Simulation summary

We ran HSE06 on monoclinic Sr4MgZn3Ge4 (strontium magnesium zinc germanide) in C2/c (remark: doubtful: it includes the strain energy of another functional's geometry) and found that its energy relative to the ordered Imm2 structure is -1.168 meV per atom.
We ran MACE-MPA-0 (machine-learned potential) on monoclinic Ag-Pd compound Ag3Pd5 in C2/m (ordering with C2/m symmetry, 54% of pairs unlike) and found that its energy relative to the ordered Imm2 structure is 2.108 meV per atom.
When triclinic GeLi2Te3 in P1 is calculated with HSE06 (remark: doubtful: it includes the strain energy of another functional's geometry), the energy relative to the ordered Imm2 structure is 42.58 meV per atom.
When monoclinic TiMoTaC3 (titanium molybdenum tantalum carbide) in C2/m is calculated with TPSS (remark: doubtful: it includes the strain energy of another functional's geometry), the energy relative to the ordered Imm2 structure is 2.848 meV per atom.
We ran LDA on monoclinic Ti3Pt2NiSi3 (titanium platinum nickel silicide) in Cm (remark: doubtful: it includes the strain energy of another functional's geometry) and found that its energy relative to the ordered Imm2 structure is 2.123 meV per atom.
We ran TPSS on SrPbHf2O6 in Pmma (Pmma order with 67% unlike pairs) (remark: doubtful: it includes the strain energy of another functional's geometry) and found that its energy relative to the ordered Imm2 structure is 0.516 meV per atom.
We ran r2SCANh on monoclinic PdRb2SSe in C2/m (ordering with C2/m symmetry, 50% of pairs unlike) (remark: doubtful: it includes the strain energy of another functional's geometry) and found that its energy relative to the ordered Imm2 structure is -0.816 meV per atom.
We ran r2SCAN on orthorhombic AsIn2PS6 in Pmmn and found that its energy relative to the ordered Imm2 structure is -0.588 meV per atom.
When triclinic CN2Nb2W2 in P1 is calculated with optB88-vdW (remark: doubtful: it includes the strain energy of another functional's geometry), the energy relative to the ordered Imm2 structure is -16.30 meV per atom.
When CsRbCd2SbAs in P1 is calculated with LDA (remark: doubtful: it includes the strain energy of another functional's geometry), the energy relative to the ordered Imm2 structure is -0.330 meV per atom.
We ran HSE06 on triclinic InPd4BiSb2 (indium palladium bismuth antimonide) in P1 (remark: doubtful: it includes the strain energy of another functional's geometry) and found that its energy relative to the ordered Imm2 structure is -10.16 meV per atom.
When monoclinic CdPb2S2Se in C2 is calculated with HSE06, the energy relative to the ordered Imm2 structure is 3.059 meV per atom.
When orthorhombic CdHg3MgSe5 (cadmium mercury magnesium selenide) in C222 is calculated with PBEsol, the energy relative to the ordered Imm2 structure is 1.385 meV per atom.
When Pb4Se3Te in Pmmm is calculated with LDA (remark: doubtful: it includes the strain energy of another functional's geometry), the energy relative to the ordered Imm2 structure is -4.535 meV per atom.